Calculations on Tl<sub>2</sub>PdCuF<sub>6</sub> (space group #139) with mBEEF yield a mean density of states in a window of roughly ±0.4 eV centred on E<sub>F</sub> of 0.304 states/eV per atom.

With r²SCAN, we obtain for substitutional bromine on the sulfur site in tolovkite (IrSbS) (space group #198) (1 of 8 replaced) an a-axis lattice constant of 6.117 Å, an average distance from the dopant site to its 4 nearest neighbors of 2.624 Å and a change in average atomic volume of 2.181 %.

Calculations on substitutional gold on the ruthenium site in Sc<sub>4</sub>RuZnGa<sub>2</sub> (space group #166) (1 of 4 replaced) with LDA (remark: doubtful: it includes the strain energy of another functional's geometry) yield a substitutional energy of -0.31 eV.

With r2SCAN+D3(BJ), we obtain for H<sub>3</sub>SeBr (space group #160) (remark: doubtful: it relaxed to a cell whose proportions differ from the given one's by over 8%) an average volume per atom of 16.0 Å3/atom.

Calculations on the (0001) surface of TaSn<sub>2</sub> (space group #181) (film thickness 12.3 Å) with r2SCAN+SOC yield a surface energy σ of 1.25 J/m^2.

With TASK, we obtain for a neutral S vacancy (site 5 of 5) in a sheet of WMo2S5Te (27-atom cell) (remark: doubtful) a conduction band minimum below the vacuum level of 3.98 eV.

Calculations on the (010) surface of Mg<sub>2</sub>La<sub>3</sub>Pt<sub>2</sub>AuIn (space group #38) (film thickness 13.2 Å) with PBEsol yield a surface energy σ of 1.20 J/m^2.

With LDA, we obtain for neutral copper in an interstitial position in In<sub>2</sub>Ga<sub>3</sub>N<sub>5</sub> (space group #119) (50-atom simulation cell, with respect to the elemental phases) (remark: doubtful: it includes the strain energy of another functional's geometry) an E<sub>f</sub> of 3.29 eV.

With PBEsol, we obtain for substitutional scandium on the copper site in chalcopyrite copper aluminum diselenide (space group #122) (1 of 8 replaced) (remark: doubtful: the moment doesn't fit the electron count, so bands are partly filled on this k-mesh) a theoretical largest spacing between adjacent energy levels near the Fermi level of 0.911 eV and a theoretical E<sub>LUMO</sub> − E<sub>HOMO</sub> of 0.000 eV. Experimentally, undoped CuAlSe2 (I-42d) has a band gap of 2.7 eV.

With r²SCAN, we obtain for substitutional oxygen on the carbon site (next to 3 Ti and 3 V) in Ti<sub>5</sub>V<sub>3</sub>C<sub>2</sub>N<sub>2</sub> (space group #8) (1 of 4 replaced) a mean density of states in a window of roughly ±0.4 eV centred on E<sub>F</sub> of 0.614 states/eV per atom.

With HSE06+SOC, we obtain for substitutional vanadium on the tin site in calcium orthostannate (Ca<sub>2</sub>SnO<sub>4</sub>) (space group #55) (1 of 4 replaced) a theoretical largest spacing between adjacent energy levels near the Fermi level of 3.711 eV, a theoretical E<sub>LUMO</sub> − E<sub>HOMO</sub> of 3.711 eV, a total spin moment per cell of 1 Bohr magnetons, a maximum atom-resolved spin moment of 1.003 Bohr magnetons and a largest absolute orbital contribution to an atom's magnetic moment of 0.031 Bohr magnetons. When undoped Ca2SnO4 (Pbam) is measured, the band gap is 5.05 eV.

With mBEEF, we obtain for the (0001) surface of MoIr<sub>3</sub> (space group #194) (film thickness 8.7 Å) a vacuum work function of 5.52 eV.

Calculations on a neutral sulfur interstitial in Ga<sub>2</sub>SSe<sub>2</sub> (space group #109) (supercell size: 50 atoms) with HSE06 yield a theoretical largest spacing between adjacent energy levels near the Fermi level of 2.905 eV and a theoretical E<sub>LUMO</sub> − E<sub>HOMO</sub> of 2.905 eV.

With r²SCAN, we obtain for the (11-20) surface of NiAgCu<sub>2</sub> (space group #166) (film thickness 3.9 Å) a magnetization M of 0.15 μ_B/atom.

Calculations on Se2PtS6 (space group C2/m) with PET-MAD-S 1.6+D3(BJ) (machine-learned potential) yield a formation energy from the elements of -0.02 eV atom⁻¹.

With SevenNet-0 (machine-learned potential), we obtain for a neutral tin interstitial in MgYSn<sub>2</sub> (space group #139) (36-atom simulation cell, with respect to the elemental phases) (remark: doubtful: it relaxed to a cell whose proportions differ from the given one's by over 8%) an E<sub>f</sub> of 1.19 eV.

Calculations on substitutional copper on the cobalt site in Mn<sub>2</sub>CoGa (space group #216) (1 of 8 replaced) with PBEsol (remark: doubtful) yield a substitutional energy of 0.82 eV.

With r²SCAN, we obtain for a (010) film of TiVO<sub>4</sub> (thickness ≈ 8 Å, indexed as {100} in the underlying tetragonal cell, Se substituted for the outermost O) an E<sub>vac</sub> − E<sub>VBM</sub> of 5.22 eV.

With HSE06, we obtain for the (010) surface of CuGe<sub>2</sub>As<sub>3</sub> (space group #9) (film thickness 5.9 Å) a vacuum work function of 5.09 eV.

Calculations on a neutral sodium-on-bismuth antisite defect in Na<sub>2</sub>AcBiSe<sub>4</sub> (space group #10) (supercell size: 32 atoms) with HSE06 (remark: doubtful) yield a total spin moment per cell of 0.000 Bohr magnetons.

With PBEsol, we obtain for the (110) surface of CoV (space group #221) (film thickness 10.1 Å) a mean density of states in a window of roughly ±0.2 eV centred on E<sub>F</sub> of 1.126 states/eV per atom, a spin polarisation in the vicinity of the Fermi level of 45.94 % and a maximum atom-resolved spin moment of 1.250 Bohr magnetons.

With r2SCAN+rVV10, we obtain for the (0001) surface of Pt3In (space group P63/mmc) (9.2 Å film) a mean density of states in a window of roughly ±0.2 eV centred on E<sub>F</sub> of 1.016 states/eV per atom.

Calculations on substitutional osmium on the rhodium site in BaRhSbO<sub>6</sub> (space group #149) (1 of 6 replaced) with r²SCAN yield a substitutional energy of -1.80 eV.

Calculations on a neutral vacant arsenic site (site 3 of 4) in In<sub>2</sub>PAs (space group #156) (48-atom simulation cell, with respect to the elemental phases) with r2SCAN+D3(BJ)-ATM (remark: doubtful) yield an E<sub>f</sub> of 2.89 eV.

Calculations on Se substituting for O (site 1 of 4) in GaNbO4 (space group C2/m) (1 in 24) with PBEsol yield a substitutional energy of 4.96 eV.

Calculations on Mn substituting for Cr in VCr2AlB4 (space group Pmmm) (1 in 8) with HISS yield a mean density of states in a window of roughly ±0.4 eV centred on E<sub>F</sub> of 0.206 states/eV per atom.

Calculations on a neutral vacant niobium site (site 2 of 2) in TaNbC<sub>2</sub> (space group #10) (supercell size: 24 atoms) with r²SCAN yield a mean density of states in a window of roughly ±0.4 eV centred on E<sub>F</sub> of 0.290 states/eV per atom.

With r²SCAN, we obtain for a neutral vacant strontium site in SrZrN<sub>2</sub> (space group #166) (supercell size: 52 atoms) an average nearest-neighbor outward relaxation at the defect site of 0.121 Å and a maximum change in position of a host atom of 0.153 Å.

Calculations on Mg2Y3In (space group P4/mmm) with AM05 (remark: doubtful: it includes the strain energy of another functional's geometry) yield a formation energy from the elements of -0.26 eV atom⁻¹.

Calculations on InGa<sub>3</sub>P<sub>3</sub>As (space group #6) with r²SCAN yield an orientationally averaged effective hole mass (harmonic average) of 0.232 m_e, a Hill-averaged shear modulus G<sub>H</sub> of 47.58 GPa, a Young's modulus E in the Hill approximation of 118.7 GPa, a Poisson's ratio (Voigt–Reuss–Hill average) of 0.247, a Vickers hardness (empirical model) of 7.184 GPa and a polycrystalline longitudinal elastic wave velocity v<sub>l</sub> of 5.546 km s⁻¹.

With rMS-RPBEl, we obtain for ZrHf<sub>2</sub>Se<sub>3</sub>S<sub>3</sub> (space group #8) (remark: doubtful) a CBM effective mass of 0.56 m_e.

With PBEsol, we obtain for a neutral vacant gallium site (site 6 of 8) in a sheet of Ga<sub>4</sub>Te<sub>2</sub>SeS (supercell size: 32 atoms) (remark: doubtful) a theoretical largest spacing between adjacent energy levels near the Fermi level of 0.536 eV.